DFT results

BiCu$_{2}$CsCl$_{6}$ (R-3, No. 148) by r2SCAN+D4 → CBM effective mass 0.75 mₑ
GaNaFr$_{2}$ClF$_{5}$ (I4mm, No. 107) by PBEsol → ΔH$_{f}$ -2.54 eV per atom
Al$_{2}$ZnMo (I-4m2, No. 119) by HSE06 → second-order elastic constant C$_{44}$ 113.7 GPa, Poisson's ratio ν$_{H}$ in the Hill approximation 0.199, aggregate compressional wave velocity V$_{P}$ 6.985 km/s, shear sound speed (polycrystalline) 4.284 km/s, elastic Debye temperature θ$_{D}$ 577.0 K
LaInO3 (P63/mmc) by r2SCAN → ΔH$_{f}$ -2.77 eV per atom
TiSc$_{2}$Se$_{4}$ (Cmmm, No. 65) by r2SCAN → DOS within ~0.2 eV of E$_{F}$ 0.434 states/eV per atom, DOS spin polarization near E$_{F}$ 51.42 %, largest single-site spin moment (m$_{max}$) 1.041 Bohr magnetons
Zn$_{2}$Ag$_{2}$Y (I4/mmm, No. 139), biaxial ε$_{∥}$ = -1.2%, (110) plane by HSE06 → DOS within ~0.2 eV of E$_{F}$ 0.443 states/eV per atom, energy difference ΔE with respect to the unstrained lattice 2.794 meV per atom, average in-plane normal stress (+ tensile, − compressive) -1.913 GPa
Ga$_{2}$In$_{2}$STe$_{3}$ (P3m1, No. 156) by rVV10 (remark: without LO-TO splitting) → highest phonon wavenumber at q = 0 (without LO–TO splitting) 264 cm⁻¹
SrCuPtGa2 (I-4m2) by PET-OMat-S (machine-learned potential) → ΔH$_{f}$ -0.54 eV per atom
Cd$_{2}$Si$_{2}$PSb$_{3}$ (C2, No. 5) by PBEsol0+SOC (remark: without LO-TO splitting) → highest phonon wavenumber at q = 0 (without LO–TO splitting) 456 cm⁻¹
AlTa$_{4}$Si (I422, No. 97) by rev-vdW-DF2 → mean atomic volume 16.6 A^3/atom
InPtCa$_{2}$ (P4/mmm, No. 123) by r2SCAN (remark: doubtful) → average Fermi velocity 6.802 10⁵ m/s
CdI2-type VI$_{2}$, uniaxial strain ε = -3% along [1-100] by r2SCAN+D3(BJ) → lowest q = 0 optical phonon frequency ν$_{opt}$ (minus sign if imaginary) 89.88 cm⁻¹
ordered Mg$_{0.75}$Zn$_{0.25}$O (Imm2, No. 44), at 4 GPa by rigid-ion Morse (force field) → mean atomic volume 10.9 A^3/atom
Sn$_{2}$HfS$_{6}$ (R-3, No. 148) by r2SCAN+rVV10 (remark: doubtful: it includes the strain energy of another functional's geometry) → ΔH$_{f}$ -0.96 eV per atom
BaAg2SnS2Se2 (C2), -1% biaxial strain in the (001) plane by WC → calculated minimum vertical band gap 0.704 eV
Pt$_{3}$NiRu$_{4}$P$_{4}$ (P-43m, No. 215) by HSEsol → aggregate compressional wave velocity V$_{P}$ 6.046 km/s, shear sound speed (polycrystalline) 3.129 km/s, elastic Debye temperature θ$_{D}$ 437.4 K
WNiF$_{6}$ (R-3, No. 148) by r2SCAN (remark: without LO-TO splitting) → highest phonon wavenumber at q = 0 (without LO–TO splitting) 606 cm⁻¹
PtN$_{2}$O$_{2}$ (R-3m, No. 166) by BEEF-vdW (remark: without LO-TO splitting) → highest phonon wavenumber at q = 0 (without LO–TO splitting) 2438 cm⁻¹
B$_{5}$N$_{4}$P (I-4, No. 82), uniaxial strain ε = +2.4% along [001] by SOGGA11-X → calculated minimum vertical band gap 6.623 eV
GaAl2B2Sb5 (R3m), -1% uniaxial strain along [0001] by r2SCAN0 → mean atomic volume 24.1 A^3/atom
La$_{2}$CdSiO$_{6}$ (R-3, No. 148) by HSE06 → calculated band gap 5.49 eV
AuAgCl$_{4}$ (C2/c, No. 15), biaxial ε$_{∥}$ = +1%, (001) plane by r2SCAN+D3(BJ) → d$_{max}$ from Au to its first coordination shell 2.310 Å, lattice strain perpendicular to the (001) planes -1.216 %
CuBeGe$_{2}$As$_{4}$ (I-42m, No. 121) by PBEsol (remark: without LO-TO splitting) → highest phonon wavenumber at q = 0 (without LO–TO splitting) 503 cm⁻¹
Sr2CuO3 (Immm) by PBEsol → DOS within ~0.2 eV of E$_{F}$ 0.116 states/eV per atom